Q: What does PBEsol on HSE06 geometries give for interstitial gold in 4H-carborundum (4H polytype, charge +2, spin 1/2, about Cs symmetry, nucleus: C with 3 Si at 1.83 to 1.84 Å and 1 Au at 2.10 Å, with the most spin)?
A: The A_iso(¹³C) is 20.0 MHz, the axial component b of the carbon-13 hyperfine tensor (A∥ = a + 2b) is 25.8 MHz and the integrated spin magnetization in the atom's Voronoi volume is 0.274 electrons.

Q: What does PBE0-D3(BJ) on r²SCAN+rVV10 geometries give for the reaction Si-O + HBr → Si-Br + H-O of one molecule with one Si-O bond in amorphous La2Si2O7 (at one 1.66 Å bond picked as typical, with the attacked Si bonded to 4 O, and the leaving O to 2 Si at an angle of 118° to the bond) (remark: the same calculation in r2SCAN+rVV10 missed its lab check on reaction energies; a learned potential made the glass; other bonds change too; the search is unsure in glasses with a metal)?
A: The energy of reaction from the separated gas molecule and glass, negative when energetically favored is 0.86 eV.

Q: What does r²SCAN on r²SCAN+rVV10 geometries give for an F atom (bonded to Mo; F-Mo 1.85 Å) of intact adsorbed MoF6 on pristine GaN (10-10) facet (at a coverage of 1.01/nm²) (remark: less sure, as electrons probably drifted into a level that the hole pulls down)?
A: The F Bader charge (core-hole state, incl. hole charge) is 0.06 e and the adsorbate's uptake of Bader electrons in response to core ionisation (overstates the charge transfer) is 0.55.

Task: estimate the harmonic transition-state theory on r²SCAN+rVV10//rev-vdW-DF2 result for the decomposition of surface-bound MoOCl4 to surface-bound MoOCl3 and Cl on Mo(321) with 7.2 coadsorbed CO per nm² (slab area 1.11 × 10⁻¹⁴ cm² per cell) (remark: the same calculation in rev-vdW-DF2 missed its lab check on clean surfaces' barriers; the layer rearranges into a higher form than its reference, and a lower one may exist; any barrier to entering the layer is left out; may be too fast, as any rise to the separated fragments isn't counted).
Answer: log10 of the probability of reaction per impinging gas molecule at 300 °C, provided the layer does not block it 0.0

Task: estimate the DFT-HSE06 result for hafnium hopping between interstitial positions in zircon-type ZrSiO4 (path: the lowest for long-range travel along one line, charge +4) (remark: not checked against measurements).
Answer: lowest principal component of the activation elastic dipole tensor, transition state minus the orientation average of the ground state (positive if the crystal expands) -21.4 eV, intermediate principal value of the saddle-point elastic dipole tensor relative to the orientation-averaged ground state (positive = expansive) 7.6 eV and largest eigenvalue of ΔPij = Pij(saddle) − ⟨Pij(ground state)⟩ averaged over orientations (positive for lattice expansion) 14.1 eV

Q: What does PBEsol on HSE06 geometries give for a gallium–vacancy defect pair (Ga_Hf–V_O) in ordered Hf0.5Zr0.5O2 (Pc) (polar orthorhombic phase, Hf and Zr in alternate (001) planes, charge +2, spin 1/2, on the O site with 2 Hf and 1 Zr at a mean 2.11 Å, about C1 symmetry, nucleus: Zr with 7 O at 2.02 to 2.32 Å, 2.32 Å from the atom with the most spin) (remark: the isotropic part is numerically unsure by about 3 MHz; the isotropic part lacks core polarization)?
A: The a_iso(⁹¹Zr) is 8.17 MHz.

Task: estimate the DFT-HSE06 result for a Ge atom (bonded to 4 Si at 2.38 to 2.40 Å; 2.6 Å from the defect's centre; 7.7 Å into the Si0.5Ge0.5 from the other interface) at interstitial H (charge -1; 7.5 Å into the Si0.5Ge0.5 from the interface) in a stack of commensurately grown Si0.5Ge0.5 on the (001) surface of silicon (remark: one small model of the interface).
Answer: Ge IAO charge (ground state) -0.08 e

Task: estimate the TASK result for O at a regular As–As bond near the interface of Al2O3 on In0.5Ga0.5As(001) with an As-terminated surface (1.2 Å into the In0.5Ga0.5As from its upper (001) interface with Al2O3, arsenic-terminated (interface 1)) (remark: one site in one model; the passivant doesn't stay bonded at the defect; the defect moves or rebonds away from this site; includes a wider rearrangement of the stack; the same calculation in HSE06 missed its lab check).
Answer: ε(0/-2) − E_VBM, In0.5Ga0.5As 0.00 eV

Task: estimate the DFT-r2SCAN result for an O atom (bonded to 2 In and 1 Zn; 3.17 Å from the defect) at an O vacancy holding one H (charge +1; as H on metal; the missing O was bonded to 1 Ga and 2 Zn; nearest metals Ga at 1.9 Å, Zn at 1.9 Å, Zn at 2.5 Å, Ga at 3.3 Å and Zn at 3.4 Å) in In-Ga-Zn oxide (amorphous, 1:1:2 metal atomic ratio) (remark: such values missed their lab check; a learned potential made the glass).
Answer: nuclear quadrupole coupling constant C_Q of ¹⁷O 5.30 MHz and quadrupolar asymmetry parameter ηQ 0.62

Q: What does r²SCAN ΔSCF on r²SCAN+rVV10 geometries give for an O atom (bonded to Ru) of intact adsorbed RuO4 on pristine In0.5Ga0.5As (110) facet (at a coverage of 0.69/nm²) (remark: its lab check passed, but had no case like this; the alloy is an ordered stand-in; a bond of the surface opens; less sure, as electrons probably drifted into a level that the hole pulls down)?
A: The O 1s binding energy (referenced to the vacuum level of the adsorbate-free surface, calibrated to one measured line) is 536.00 eV.

Task: estimate the LAK on r²SCAN geometries result for a Zn atom (bonded to 4 O; 3.23 Å from the defect) at interstitial H (charge -1; as H on metal; nearest metals Zn at 1.6 Å, Zn at 1.7 Å, Zn at 2.8 Å, Zn at 2.8 Å and Ga at 2.9 Å) in In-Ga-Zn oxide (amorphous, 1:3:6 metal atomic ratio) (remark: such values missed their lab check; a learned potential made the glass; usually not the lowest form at this charge; includes a lasting rearrangement of the glass).
Answer: C_Q(⁶⁷Zn) 33.8 MHz

Task: estimate the RPBE//rev-vdW-DF2 result for the reaction Ni(acac)2* + H* → Ni(acac)* + Hacac* on Al/Ni-terminated NiAl(110) precovered with 11.0 H per nm² (1.64 nm² cell, Hacac: acetylacetone (enol), acac: acetylacetonate) (remark: a lower path, on which other bonds change too, may exist; only an estimate, as no saddle converged).
Answer: activation energy relative to the separately adsorbed reactants 1.01 eV

Task: estimate the DFT-PBEsol result for the band of the symmetric Hf-Cl stretch of Cl bonded to Hf (one mode per cell) at the reacting site after the step O-H* + HfCl4 → O-HfCl3* + HCl on α-quartz SiO2(0001) with 9.7 geminal silanols per nm² (1.4 nm² cell) (remark: such values missed their lab check in r2SCAN+rVV10; the product may have lower forms; less sure, as it couples to atoms that were held).
Answer: harmonic frequency 356 cm^-1

Task: estimate the r²SCAN+rVV10 result for Hf0.25Zr0.75O2 in the antipolar Pbca structure with a cation-site Ti doping level of 3.12% (zero stress, one Zr24Hf7TiO64 special quasirandom structure (SQS)).
Answer: volume per cation 33.29 Å^3

Task: estimate the HSE06 ΔSCF on HSE06+D3(BJ) geometries result for an O atom (bonded to 2 Hf at 1.91 to 1.97 Å with an angle of 122°; 2.3 Å from the defect's centre; 1.2 Å into the amorphous HfO2 from the interface) at an O vacancy (charge +2; 3.2 Å into the amorphous HfO2 from the interface) in a stack of a-HfO2 on monolayer WS2 (remark: atoms' shifts narrowly missed their lab check; one small model of the interface).
Answer: O 1s core-level shift relative to the same atom in the defect-free structure 1.03 eV

Q: What does PBEsol on HSE06 geometries give for a tin–oxygen defect pair (Sn_Hf–O_i) in baddeleyite-type hafnium(IV) oxide (charge -1, spin 1/2, about C1 symmetry, nucleus: Sn with 7 O at 2.03 to 2.29 Å, part of the defect, 3.62 Å from the atom with the most spin) (remark: this charge is never the stable one)?
A: The integrated spin magnetization in the atom's Voronoi volume is 0.000 electrons.

Task: estimate the G0W0@ωB97X-D3(BJ)//ωB97X-D3(BJ) result for gaseous ZnHPh (name: hydrido(phenyl)zinc) (remark: not checked against measurements).
Answer: binding energy of the occupied level numbered 14 from the HOMO, degenerate sets counted once 19.2 eV, binding energy of the occupied level numbered 15 from the HOMO, degenerate sets counted once 19.5 eV, binding energy of the occupied level numbered 16 from the HOMO, degenerate sets counted once 23.3 eV and binding energy of the occupied level numbered 17 from the HOMO, degenerate sets counted once 26.1 eV

Q: What does harmonic transition-state theory on RPBE//rev-vdW-DF2 give for the reaction BH3* + Cl* → BH2* + HCl* on Ir(111) precovered with 7.8 Cl per nm² (1.03 nm² cell) (remark: the layer rearranges into a higher form than its reference, and a lower one may exist; the search may have missed a lower arrangement of the layer; further bonds break past the saddle)?
A: The log10 of the site-normalized forward rate constant in s⁻¹ at unit coverages, 200 °C is 3.7, the log10 of the site-normalized forward rate constant in s⁻¹ at unit coverages, 300 °C is 5.4 and the log10 of the site-normalized forward rate constant in s⁻¹ at unit coverages, 400 °C is 6.5.

Task: estimate the DFT-r2SCAN result for the 60 In atoms in amorphous oxide of In and Zn in the atomic ratio 5:1 (defect-free, melt-quenched sample 6) (remark: not checked against measurements; a learned potential made the glass).
Answer: standard deviation of the initial-state In 1s core-level shift across atoms 0.27 eV, lowest initial-state In 1s BE shift relative to the site average -0.64 eV and largest upward shift of the In 1s core-level binding energy from its site-averaged value (initial-state model) 0.68 eV

Q: What does LAK on r²SCAN geometries give for an O atom (bonded to 2 In and 2 Zn; 3.80 Å from the defect) at interstitial H (charge -1; as a hydroxyl; nearest metals Zn at 2.4 Å, Zn at 2.4 Å, Zn at 2.7 Å, Zn at 2.7 Å and Zn at 3.0 Å) in amorphous oxide of In and Zn in the atomic ratio 1:5 (remark: such values missed their lab check; a learned potential made the glass; it may ionize in a larger cell; metals trap two of the electrons, and in HSE06 such forms are almost never as stable as charge +1; includes a lasting rearrangement of the glass)?
A: The nuclear quadrupole coupling constant C_Q of ¹⁷O is -2.23 MHz.

Task: estimate the DFT (LDA) result for Mg,W-codoped polar orthorhombic HfO2 (Pca2₁) with 6.25% Mg and 6.25% W on the cation sites (zero stress, single Hf28Mg2W2O64 SQS cell, homogeneous polarization switching with polar and spacer layers interchanged) (remark: the same calculation in r2SCAN+rVV10 missed its lab check; real films switch at far lower fields).
Answer: intrinsic coercive field from max. dE/dP along the path, forward switching 17.7 MV/cm and intrinsic coercive field from the maximum slope of the switching path, backward 16.6 MV/cm

Q: What does HSE06 on r²SCAN geometries give for an O atom (of a hydroxyl; neighbours Ga at 1.88 Å (which has 4 O), Zn at 2.00 Å (3 O); H at 0.983 Å; 0.98 Å from the defect) at two interstitial H from a split H2 (charge 0; as one H on metal and a hydroxyl; the metals nearest to either H are Zn at 1.7 Å, Zn at 1.7 Å, Zn at 2.3 Å, Ga at 2.4 Å and Ga at 2.6 Å) in reduced-density amorphous InGaZnO4 (ρ = 5.53 g cm⁻³) (remark: such values missed their lab check; a learned potential made the glass; the sign means little, as η is near 1)?
A: The nuclear quadrupole coupling constant C_Q of ¹⁷O is -4.53 MHz and the quadrupolar asymmetry parameter ηQ is 0.94.

Q: What does rev-vdW-DF2 with HSE06 band edges give for carbon on the arsenic site in cubic ordered Ga0.875Al0.125As (F-43m) (ordered alloy, 16e Wyckoff site, Al1Ga3 coordination, average bond length 2.45 Å, chemical potentials of the pure elements) (remark: not checked against measurements)?
A: The E_form (EF at midgap) is 1.78 eV and the stable charge state q at midgap EF is -1 e.

Task: estimate the DFT-r2SCAN result for Tl-doped 3C-SiC (F-43m, 7.6×10²⁰ cm⁻³, 1.56% of Si sites substituted) (neutral dopants in a periodic supercell, lattice constants fixed at the undoped r2SCAN values, -43m site symmetry) (remark: not checked against measurements).
Answer: ⟨dNN⟩ around Tl 2.164 Å, Tl displacement from the substitutional site 0.00 Å, magnetic moment per dopant atom 0.98 Bohr magnetons and average distance from the original host atom to its nearest neighbors before substitution 1.887 Å